| crystal | space group | system | method | remark | result |
|---|---|---|---|---|---|
| magnesium monoxide | Fm$\bar{3}$m | silver-for-magnesium substitution (Ag$_{\mathrm{Mg}}$) | HSE06 | this charge state isn't settled | distance from the Ag atom to its nearest neighbour, O (charge +2) 2.01 Å; displacement of the Ag atom from the lattice site (charge +2) 0.00 Å; distance from the Ag atom to its nearest neighbour, O (charge +1) 2.15 Å; displacement of the Ag atom from the lattice site (charge +1) 0.00 Å; distance from the Ag atom to its nearest neighbour, O (charge 0) 2.16 Å; displacement of the Ag atom from the lattice site (charge 0) 0.00 Å |
| hafnium(IV) oxide | Pca2$_{1}$ | silver-for-hafnium substitution (Ag$_{\mathrm{Hf}}$) | HSE06 | - | distance from the Ag atom to its nearest neighbour, O (charge +1) 1.98 Å; displacement of the Ag atom from the lattice site (charge +1) 0.24 Å; distance from the Ag atom to its nearest neighbour, O (charge 0) 1.99 Å; displacement of the Ag atom from the lattice site (charge 0) 0.26 Å; distance from the Ag atom to its nearest neighbour, O (charge -1) 1.99 Å; displacement of the Ag atom from the lattice site (charge -1) 0.22 Å |
| disilicon dinitride oxide | Cmc2$_{1}$ | silver-for-silicon substitution (Ag$_{\mathrm{Si}}$) | r2SCAN | - | distance from the Ag atom to its nearest neighbour, O (charge +1) 1.95 Å; displacement of the Ag atom from the lattice site (charge +1) 0.43 Å; distance from the Ag atom to its nearest neighbour, O (charge 0) 1.96 Å; displacement of the Ag atom from the lattice site (charge 0) 0.48 Å; distance from the Ag atom to its nearest neighbour, N (charge -1) 1.95 Å; displacement of the Ag atom from the lattice site (charge -1) 0.51 Å |
| corundum (aluminum(III) oxide) | - | silver-for-aluminum substitution (Ag$_{\mathrm{Al}}$) | HSE06 | - | distance from the Ag atom to its nearest neighbour, O (charge -1) 2.01 Å; displacement of the Ag atom from the lattice site (charge -1) 0.17 Å; distance from the Ag atom to its nearest neighbour, O (charge -2) 2.06 Å; displacement of the Ag atom from the lattice site (charge -2) 0.52 Å |
| monoclinic ZrO2 | P21/c | interstitial Ag | HSE06 | - | distance from the Ag atom to its nearest neighbour, O (charge +3) 1.95 Å; distance from the Ag atom to its nearest neighbour, O (charge +2) 2.07 Å; distance from the Ag atom to its nearest neighbour, O (charge +1) 2.13 Å; distance from the Ag atom to its nearest neighbour, O (charge -1) 2.12 Å |
| rutile (titanium(IV) oxide) | - | silver interstitial defect (Ag$_{\mathrm{i}}$) | HSE06 | - | distance from the Ag atom to its nearest neighbour, O (charge +3) 1.90 Å; distance from the Ag atom to its nearest neighbour, O (charge +1) 2.10 Å |
| IGZO | R3m | silver interstitial defect (Ag$_{\mathrm{i}}$) | r2SCAN | - | distance from the Ag atom to its nearest neighbour, O (charge +3) 2.18 Å; distance from the Ag atom to its nearest neighbour, O (charge +2) 2.16 Å; distance from the Ag atom to its nearest neighbour, O (charge +1) 2.24 Å |
| ordered inverse spinel dizinc stannate | P4$_{1}$22 | silver-for-tin substitution (Ag$_{\mathrm{Sn}}$) | r2SCAN | - | distance from the Ag atom to its nearest neighbour, O (charge -2) 2.15 Å; displacement of the Ag atom from the lattice site (charge -2) 0.04 Å |